Q: What does r2SCAN+U+rVV10 give for CsFeI4 (I-4)?
A: The net moment is 0.0 μB per atom.

Task: estimate the DFT (PBEsol) result for HfTaC2 (R-3m).
Answer: net moment 0.0 μB per atom

Q: What does DFT (r2SCAN) give for CsCuCdTe2 (I-4m2, No. 119)?
A: The theoretical band gap is 1.5 eV.

Task: estimate the r2SCAN+rVV10 result for CaPtO2(OH)2 (Fdd2, No. 43) (spin polarization neglected).
Answer: bulk modulus 146 GPa